Simulation summary

With DFT (LDA), we obtain for the (100) surface of In5P2Sb3 [Imm2] (8.9 Å film) (remark: doubtful: it includes the strain energy of another functional's geometry) an E$_{surf}$ of 0.56 J/m2. With DFT (PBEsol), we obtain for the (11-20) surface of hcp Al [P63/mmc] (4.3 Å film) (remark: doubtful: it includes the strain energy of another functional's geometry) an E$_{surf}$ of 1.10 J/m2. Measurements on Al (Fm-3m) find a mean surface energy of 1.14 J/m² (at 23-32% of melting temperature, possibly oxidized surface, void annealing).